Simulation summary

- amorphous InGaZnO4 cooled from the melt at 3 K/ps, Zn atom (bonded to 6 O; to 5 O without the defect; 2.77 Å from the defect) at interstitial H (charge -1; as a hydroxyl; nearest metals Zn at 2.5 Å, Zn at 2.6 Å, Ga at 2.7 Å, Zn at 2.8 Å and Ga at 3.2 Å): DFT-r2SCAN (remark: not checked against measurements; a learned potential made the glass; metals trap two of the electrons, and in HSE06 such forms are almost never as stable as charge +1; includes a lasting rearrangement of the glass; without the cell's charged background, about 0.2 eV higher per unit of positive charge; with the core hole its sign may differ) initial-state chemical shift of the Zn 1s binding energy from its mean in the defect-free film -0.39 eV, initial-state zinc 1s core-electron binding energy minus that of the same atom without the defect -0.29 eV
- gaseous SiCl3I: PBE0-D3(BJ) Si-Cl bond distance 2.03 Å, Si-I bond distance 2.41 Å